compound  system  functional  remark  result
AbbA BcA-stacked parallel CdBr$_{2}$-on-InSe heterobilayer  stacking listed bottom to top, anions in uppercase, layers strained to a common in-plane lattice constant  rev-vdW-DF2  not checked against measurements  valence band maximum relative to the vacuum above -6.095 eV; conduction band minimum relative to the vacuum above -4.668 eV
antiparallel bilayer of MoS2 in AbA BaB stacking  stacking sequence read from the bottom up, capital letters denote anions  rev-vdW-DF2  not checked against measurements  valence band maximum relative to the vacuum above -5.736 eV; conduction band minimum relative to the vacuum above -4.469 eV
R-stacked bilayer H-MoTe$_{2}$ in the AbA BcB configuration  P$_{⊥}$ = 4 GPa, sites bottom → top, anions uppercase  LDA  not checked against measurements  valence band maximum relative to the vacuum above -4.666 eV; conduction band minimum relative to the vacuum above -4.156 eV
single-layer PtSe$_{2}$ stacked on polar single-layer CuInP$_{2}$Se$_{6}$  (√3×√3)R30° on (1×1), polar layer strained to fit, with PtSe$_{2}$ on its Cu-free face and its dipole pointing away from that face  r2SCAN+rVV10  not checked against measurements  valence band maximum relative to the vacuum above (at 0.73 of the way from Γ to M in the supercell's folded zone) -5.947 eV; share of the valence band maximum on layer 1 from the bottom 14 %; share of the valence band maximum on layer 2 from the bottom 86 %; conduction band minimum relative to the vacuum above (at Γ in the supercell's folded zone) -4.659 eV; share of the conduction band minimum on layer 1 from the bottom 97 %; share of the conduction band minimum on layer 2 from the bottom 3 %
AbA CbC configuration of the heterobilayer formed by H-WSTe (bottom-up atomic sequence Te/W/S) over MoSe$_{2}$  stacking listed bottom to top, anions in uppercase, layers strained to a common in-plane lattice constant  rev-vdW-DF2  not checked against measurements  valence band maximum relative to the vacuum above -6.016 eV; conduction band minimum relative to the vacuum above -5.345 eV
5-layer stack of WS2 in AbA BcB CaC BcB AbA stacking  stacking sequence read from the bottom up, capital letters denote anions  HSE06 on r2SCAN+rVV10 geometries  not checked against measurements  valence band maximum relative to the vacuum above (at Γ) -5.458 eV; share of the valence band maximum on layer 1 from the bottom 4 %; share of the valence band maximum on layer 2 from the bottom 25 %; share of the valence band maximum on layer 3 from the bottom 42 %; share of the valence band maximum on layer 4 from the bottom 25 %; share of the valence band maximum on layer 5 from the bottom 4 %
5-layer stack of BN in Ab Ca Ac Ca Ab stacking  stacking sequence read from the bottom up, capital letters denote anions  optB86b-vdW  not checked against measurements  valence band maximum relative to the vacuum above -5.870 eV; conduction band minimum relative to the vacuum above -1.599 eV
stack of two identically oriented HfS$_{2}$ monolayers in the AbC BcA arrangement  stacking sequence read from the bottom up, capital letters denote anions  r2SCAN+rVV10  not checked against measurements  valence band maximum relative to the vacuum above (at Γ) -6.696 eV; share of the valence band maximum on layer 1 from the bottom 50 %; share of the valence band maximum on layer 2 from the bottom 50 %; conduction band minimum relative to the vacuum above (at M) -5.221 eV; share of the conduction band minimum on layer 1 from the bottom 50 %; share of the conduction band minimum on layer 2 from the bottom 50 %
bilayer of α-In2Se3 (fourfold side down) on α-In2Se3 (fourfold side up) in AcBbA CbBaC stacking  stacking sequence read from the bottom up, capital letters denote anions  rev-vdW-DF2 with spin-orbit coupling  not checked against measurements  valence band maximum relative to the vacuum above (at Γ) -6.423 eV; share of the valence band maximum on layer 1 from the bottom 50 %; share of the valence band maximum on layer 2 from the bottom 50 %; conduction band minimum relative to the vacuum above (at Γ) -6.010 eV; share of the conduction band minimum on layer 1 from the bottom 50 %; share of the conduction band minimum on layer 2 from the bottom 50 %
antiparallel bilayer of GaSe in AbbA CbbC stacking  stacking sequence read from the bottom up, capital letters denote anions  r2SCAN+rVV10  not checked against measurements  valence band maximum relative to the vacuum above (at 0.14 of the way from Γ to K) -5.724 eV; share of the valence band maximum on layer 1 from the bottom 50 %; share of the valence band maximum on layer 2 from the bottom 50 %; conduction band minimum relative to the vacuum above (at Γ) -3.689 eV; share of the conduction band minimum on layer 1 from the bottom 50 %; share of the conduction band minimum on layer 2 from the bottom 50 %
a 5-layer stack of MoSe2 in AbA BcB CaC AbA BcB stacking  sites lettered from the bottom, anions in capitals  HSE06 on r2SCAN+rVV10 geometries  not checked against measurements  valence band maximum relative to the vacuum above (at Γ) -5.500 eV; share of the valence band maximum on layer 1 from the bottom 1 %; share of the valence band maximum on layer 2 from the bottom 8 %; share of the valence band maximum on layer 3 from the bottom 30 %; share of the valence band maximum on layer 4 from the bottom 46 %; share of the valence band maximum on layer 5 from the bottom 16 %
5-layer stack of WSe2 in AbA CaC AbA CaC AcA stacking  stacking sequence read from the bottom up, capital letters denote anions  LDA  not checked against measurements  valence band maximum relative to the vacuum above -5.036 eV; conduction band minimum relative to the vacuum above -4.069 eV
R-type MoSe$_{2}$/WSe$_{2}$ heterobilayer (MoSe$_{2}$ on top) with AbA BcB stacking  stacking listed bottom to top, anions in uppercase, layers strained to a common in-plane lattice constant  optB86b-vdW  not checked against measurements  valence band maximum relative to the vacuum above -5.301 eV; conduction band minimum relative to the vacuum above -4.023 eV
a parallel bilayer of HfS2 on ZrS2 in AbC BcA stacking  sites lettered from the bottom, anions in capitals, strained to a common lattice  LDA  not checked against measurements  valence band maximum relative to the vacuum above -6.402 eV; conduction band minimum relative to the vacuum above -5.655 eV
monolayer of SnTe isostructural with SnS  biaxially strained by -1%, initialized in a polar state and then relaxed  r2SCAN+rVV10  not checked against measurements  valence band maximum relative to the vacuum above (at 0.80 of the way from Γ to X) -4.046 eV; conduction band minimum relative to the vacuum above (at 0.83 of the way from Γ to Y) -3.307 eV
AbC BaC-stacked antiparallel heterobilayer of SnSe$_{2}$ on HfSe$_{2}$  stacking listed bottom to top, anions in uppercase, layers strained to a common in-plane lattice constant  HSE06 on r2SCAN+rVV10 geometries  not checked against measurements  valence band maximum relative to the vacuum above (at Γ) -6.241 eV; share of the valence band maximum on layer 1 from the bottom 98 %; share of the valence band maximum on layer 2 from the bottom 2 %; conduction band minimum relative to the vacuum above (at M) -5.059 eV; share of the conduction band minimum on layer 1 from the bottom 29 %; share of the conduction band minimum on layer 2 from the bottom 71 %